With r2SCAN meta-GGA, we obtain for MoFeRuZn (space group F-43m) a spectral reflectance R(λ) at 450 nm of 61 %, a spectral reflectance R(λ) at 550 nm of 59 %, a spectral reflectance R(λ) at 633 nm of 57 % and a spectral reflectance R(λ) at 650 nm of 57 %.